Simulation summary

Cd₂Mg₂RbSb₃ (Pmmm, orthorhombic) | r2SCAN+rVV10 | mean Bader charge (Rb): 0.80 e | mean Bader charge (Mg): 1.56 e | mean Bader charge (Cd): 0.19 e | mean Bader charge (Sb): -1.43 e
NASICON-type MnO₂₄P₆Ti₄ | r2SCAN+U | mean Bader charge (Mn): 1.63 e | mean Bader charge (Ti): 2.51 e | mean Bader charge (P): 3.91 e | mean Bader charge (O): -1.47 e